First-principles data

## first intermediate in the aqueous cleavage of the Si-O bond of Si(OH)3-OGe(OH)3 (a cluster model of SiGe's oxide) by HF with HCl, 3 further explicit waters, etchant at 1 mol/L, its parts already together, associative path; at this point: adduct
B3LYP-D4/C-PCM results
r(Si–O_leaving): 1.726 Å
new Si–F bond length: 1.731 Å
angle subtended at the central atom by the added group and the leaving group: 177 deg